Q: What does PBE give for GeCO4 (F-43m)?
A: The lowest optical phonon at the zone centre (negative if imaginary) is -265.7 cm⁻¹, the mean electronic relative permittivity is 2.632, the long-wavelength refractive index (mean over directions) is 1.622 and the birefringence (extraordinary less ordinary index) is 0.000.

Task: estimate the PBEsol result for intermetallic LiCdPdSn (#216).
Answer: lowest optical phonon at the zone centre (negative if imaginary) 121.9 cm⁻¹

Task: estimate the PBE+D3(BJ) result for α-TiNBr (-1.5% strain applied along the [001] axis).
Answer: lowest optical phonon at the zone centre (negative if imaginary) 71.96 cm⁻¹

Q: What does PBEsol give for CdZn2SeTe2 (#8)?
A: The lowest optical phonon at the zone centre (negative if imaginary) is 42.07 cm⁻¹.

Q: What does PBE+D3(BJ) give for As2Sr2CaCu2O8 (#139)?
A: The lowest optical phonon at the zone centre (negative if imaginary) is -330.2 cm⁻¹.

Task: estimate the PET-OMat-S (machine-learned potential) result for the lanthanum scandium iron oxide LaScFe2O6 (#155).
Answer: lowest optical phonon at the zone centre (negative if imaginary) -217.2 cm⁻¹

Q: What does MACE-MPA-0 (machine-learned potential) give for the platinum palladium silicide Pt3PdSi4 (#6)?
A: The lowest optical phonon at the zone centre (negative if imaginary) is 33.96 cm⁻¹.

Q: What does PBE give for zincblende InN (+2% axial strain along [111] at fixed cross-section)?
A: The lowest optical phonon at the zone centre (negative if imaginary) is 418.0 cm⁻¹.

Q: What does PET-MAD-S 1.6 (machine-learned potential) give for NbTi3Si2Ge2 (Pmmm)?
A: The lowest optical phonon at the zone centre (negative if imaginary) is 26.75 cm⁻¹.

Q: What does PET-MAD-S 1.6 (machine-learned potential) give for the lanthanum aluminum oxide LaAlO3 (#140)?
A: The lowest optical phonon at the zone centre (negative if imaginary) is -48.99 cm⁻¹.

Task: estimate the r2SCAN result for the chromium boride CrB (#63) (+1% strain applied along the [010] axis).
Answer: lowest optical phonon at the zone centre (negative if imaginary) 282.6 cm⁻¹

Q: What does PET-OMat-S (machine-learned potential) give for the cesium rubidium chloride CsRbCl8 (#7)?
A: The lowest optical phonon at the zone centre (negative if imaginary) is 11.98 cm⁻¹.

Q: What does MACE-MPA-0+D3(BJ) (machine-learned potential) give for TiGeO4 (#216) (under an applied pressure of 4.5 GPa)?
A: The lowest optical phonon at the zone centre (negative if imaginary) is -143.4 cm⁻¹.

Task: estimate the PBEsol result for the hafnium niobium nitride HfNbN2 (#187) (-1% strain applied along the [11-20] axis).
Answer: lowest optical phonon at the zone centre (negative if imaginary) 139.8 cm⁻¹

Q: What does MEAM (force field) give for the titanium nitride TiN (+3% (110) biaxial strain)?
A: The lowest optical phonon at the zone centre (negative if imaginary) is 456.7 cm⁻¹.

Task: estimate the PBEsol result for the indium gallium phosphide In2GaP3 (#44) (-1.6% strain applied along the [001] axis).
Answer: lowest optical phonon at the zone centre (negative if imaginary) 67.34 cm⁻¹

Task: estimate the LDA result for InSe (I4/mcm) (on the lattice of InTe).
Answer: lowest optical phonon at the zone centre (negative if imaginary) -37.98 cm⁻¹

Task: estimate the PBE result for TaNbW2 (F-43m) (at 6 GPa).
Answer: lowest optical phonon at the zone centre (negative if imaginary) 166.0 cm⁻¹

Q: What does MACE-MPA-0 (machine-learned potential) give for Al2PAs (#115) (in the Ga2PAs lattice)?
A: The lowest optical phonon at the zone centre (negative if imaginary) is 128.9 cm⁻¹.

Q: What does MACE-MPA-0 (machine-learned potential) give for GdCuInO4 (I4mm)?
A: The lowest optical phonon at the zone centre (negative if imaginary) is -73.45 cm⁻¹.

Q: What does PBEsol give for θ-TaN (P-6m2) (-2% biaxial strain in the (0001) plane)?
A: The lowest optical phonon at the zone centre (negative if imaginary) is 556.0 cm⁻¹.

Q: What does r2SCAN+rVV10 give for InGaSeTe (P-3m1) (+2% biaxial strain in the (0001) plane)?
A: The lowest optical phonon at the zone centre (negative if imaginary) is 22.91 cm⁻¹.

Q: What does vdW-DF2 give for luzonite-type InGa3N4?
A: The lowest optical phonon at the zone centre (negative if imaginary) is 141.7 cm⁻¹.

Task: estimate the PET-MAD-S 1.6 (machine-learned potential) result for a two-dimensional (2D) nanosheet of hafnium zirconium sulfide Hf2Zr3S10 (under an in-plane biaxial strain of -1.2%).
Answer: lowest optical phonon at the zone centre (negative if imaginary) 26.03 cm⁻¹